DFT results

La3Mg2TaO9 (space group P21/c)
functional: HSE06
average volume per atom: 12.7 Å³ per atom

Ba3SrCa2W2O12 (space group P1)
functional: r2SCAN+rVV10
average volume per atom: 14.4 Å³ per atom

AlCrW$_2$O$_8$ (space group Cm)
functional: r2SCAN+U
average volume per atom: 10.4 Å³ per atom

cubic antiperovskite Sr$_3$BiN
functional: r2SCAN
average volume per atom: 28.5 Å³ per atom

Zn$_2$PbGeAs$_4$ (space group I$\bar{4}$)
functional: r2SCAN
average volume per atom: 24.5 Å³ per atom

Ru$_8$Os (space group I4/mmm)
functional: r2SCAN
average volume per atom: 13.6 Å³ per atom

Ca2GaGeN (space group P21/m)
functional: r2SCAN+rVV10
average volume per atom: 19.9 Å³ per atom

HfTi2N2 (space group R-3m)
functional: r2SCAN
average volume per atom: 12.1 Å³ per atom